Crystal	Space group	Case	Functional	W-C bond length (most elongated bond of this type) under a tensile strain of 12.5% [angstrom]	W-C bond length (most elongated bond of this type) under a tensile strain of 15% [angstrom]	W-C bond length (most elongated bond of this type) under a tensile strain of 17.5% [angstrom]	W-C bond length (most elongated bond of this type) under a tensile strain of 20% [angstrom]	W-C bond length (most elongated bond of this type) under a tensile strain of 22.5% [angstrom]	W-C bond length (most elongated bond of this type) under a tensile strain of 25% [angstrom]
WC	P-6m2, hexagonal	WC structure, under uniaxial tensile stress along [10-10]	r2SCAN	2.344	2.383	2.427	2.479	2.539	2.602